Formula & Symmetry & System & Functional & Remark & Result \\
\hline
HgS$_{4}$Zn$_{3}$ & Pmm2, orthorhombic & - & GGA-PBEsol & - & E$_{f}$ -0.64 eV atom⁻¹ \\
AlMo$_{4}$N$_{2}$Ru & P-6m2, hexagonal & - & GGA-PBEsol & - & volume per atom 12.4 Å³/atom \\
B$_{3}$Cr & R-3m, rhombohedral & on the lattice of VB3 & TM & - & theoretical E$_{g}$ 0.00 eV \\
FeLuO$_{6}$Sr$_{2}$ & Fm-3m, cubic & +1% biaxial strain in the (001) plane & MACE-MPA-0 (machine-learned potential) & not the ground state & total energy per atom referenced to zero strain 1.928 meV/atom; average of the two in-plane principal stresses (tension taken as positive) 2.296 GPa \\